| Formula | Symmetry | Case | Functional | Remark | Highest-frequency Γ mode without LO–TO splitting [cm⁻¹] |
|---|---|---|---|---|---|
| C4HClN2S2 | P21/c | at 1 GPa | rVV10 | without LO-TO splitting | 3082 |
| tetragonal BGeLiO4 | I-4, no. 82 | +1% biaxial strain in the (110) plane, other dimensions held | PBEsol | without LO-TO splitting | 912 |